DFT results

reaction Mo(C6H6)2* + O* → Mo(cyclo[CCHCHCHCHCH])(C6H6)* + OH* on Mo(110) precovered with 9.1 O per nm², 1.75 nm² surface supercell by rev-vdW-DF2 (remark: this method missed its lab check on clean surfaces' barriers; the barrier may be far too high, as the path may not begin at the reactant's lowest pose; the clean surface's cell may differ in width) → energy of the transition state less that on the clean surface, both relative to the gas 0.95 eV
the reaction Ru(hfac)2(CO)2* → Ru(CF3C(O)CC(CF3)O)(hfac)(CO)2* + H* on Ru(0001) precovered with 15.7 Zn per nm², 1.59 nm² cell, hfac: hexafluoroacetylacetonate by r2SCAN+rVV10//rev-vdW-DF2 (remark: the same calculation in rev-vdW-DF2 missed its lab check on clean surfaces' barriers; the barrier may be too high, as the path starts above the reactants' lowest state; the clean surface was searched harder than the layer; it binds differently on the clean surface) → energy of the transition state less that on the clean surface, both relative to the gas 4.79 eV